Computed values

CdZnSeTe (R3m) by GGA-PBEsol → computed band gap 0.65 eV
NaLiAs2Se4 (Cm), m/n superlattice, m = 2, n = 2 by HSE06@PBE → computed band gap 0.81 eV
ZrSSe, two-dimensional structure, bilayer, parallel stacking, S over Se by HSE06@PBE → computed band gap 1.36 eV
LaYBr6 (P-6) by GW (G0W0@PBE) (remark: doubtful) → computed band gap 6.43 eV
PtSe2, sheet, two layers, parallel, Se over a deeper Se by PBE+D3(BJ) → computed band gap 0.21 eV
WSSe, two-dimensional structure, bilayer, parallel stacking, S over Se by HSE → computed band gap 1.70 eV
Ru2ZnGe (P4/mmm) by optB88-vdW → computed band gap 0.00 eV
La2AlGaO6 (P4/mmm), m/n superlattice, m = 2, n = 2 by HSE06+D3(BJ) → computed band gap 4.84 eV